According to r2SCAN, tetragonal Hf2Au3 [I4/mmm, tetragonal] has a per-atom electron population of the occupied Hf(5d) states of 3.1, a normalized first moment of the occupied Hf 5d projected density of states about EF of -2.98 eV, a per-atom electron population of the occupied Au(5d) states of 9.5 and a normalized first moment of the occupied Au 5d projected density of states about EF of -5.49 eV.
According to r2SCAN+rVV10, triclinic C16H10CdCl2N10S2 [P-1, triclinic] has an elastic shear modulus of 5.7 GPa, a modulus of elasticity in tension of 15.0 GPa, a Poisson's ratio σ of 0.31, a theoretical density of 1.92 g/cc, a bulk modulus under hydrostatic loading of 11.0 GPa and a universal anisotropy index A^U of 11.
According to r2SCAN+rVV10 shifted to the HSE06 gap, trigonal Cs3K(TeO3)2 [P-3m1, trigonal] has an index of refraction at 589 nm for light polarized perpendicular to the c-axis of 1.81 and a nc(589 nm) of 1.73.
At the r2SCAN+U+rVV10 level, monoclinic NaCd2MnBr8 [P2/m, monoclinic] shows an electron band mass of 16.00 m_0.